FeB-type NiY [#62] was studied in r²SCAN, where its phonon energy at which the cumulative resistivity at 77 K reaches 50% of its total equals 12 meV.